Calculated properties

vdW-DF2 gives an ultrathin sheet of ScGeBiTe4 (+0.75% in-plane biaxial strain) a harmonic mean of the directional hole effective masses of 0.660 m₀, a ΔE vs. the undeformed cell of 0.669 meV/atom and a mean in-plane stress (σ_xx + σ_yy)/2 (negative in compression) of 0.671 N/m.

DFT (r2SCAN) predicts that Al3Ga2BAs6 in #8 has a harmonic mean of the directional hole effective masses of 0.197 m₀.